DFT results

ordered AlSe0.5S0.5, 2D sheet by DFT (LDA) => ionization potential 6.10 eV
BiSbTe3, 2D sheet by PBE+D3(BJ) => ionization potential 5.16 eV
CoCl2, sheet, +1.5% uniaxial strain along a shortest lattice vector, other dimensions held by PW91 => ionization potential 6.31 eV
WSeTe, 2D sheet, -1.2% in-plane biaxial strain by HSE06@PBE => ionization potential 4.91 eV
ordered W0.75Mo0.25Se2, 2D sheet by HSE06@PBE => ionization potential 5.27 eV
Mo2S3Se, sheet by DFT-PBE (remark: doubtful) => ionization potential 5.55 eV
indium monoselenide, 2D sheet, +1% in-plane biaxial strain by HSE06@PBE => ionization potential 5.77 eV
PtSSe, 2D sheet, cell parameters taken from SnSSe by DFT-PBEsol (remark: doubtful) => ionization potential 6.28 eV
ordered Mg0.5Zn0.5Cl2, 2D sheet by DFT (LDA) => ionization potential 8.13 eV
hafnium diselenide, 2D sheet, cell parameters taken from TiSe2 by r2SCAN+rVV10 => ionization potential 5.27 eV
Pt3S3Te2Se, 2D sheet by DFT-HSE06 (remark: doubtful) => ionization potential 5.52 eV
HfSSe, 2D sheet by DFT-r2SCAN (remark: doubtful) => ionization potential 5.96 eV